Within r2SCAN+U, gammaII-Li₂FeSiO₄ is found to have an energy above hull of 6 meV/atom and a density of 3.21 g/cm³.